1. hcp Re, (0001)-oriented surface: r²SCAN surface energy 2.8 J/m2
2. BiMgS2Br in C2/m, (001)-oriented surface: r²SCAN surface energy 0.2 J/m2
3. HgZn2Se3 in Cc, (010)-oriented surface: r²SCAN surface energy 0.3 J/m2
4. stannite Cu2ZnSiS4, (001)-oriented surface: r²SCAN (remark: may be polar) surface energy 1.5 J/m2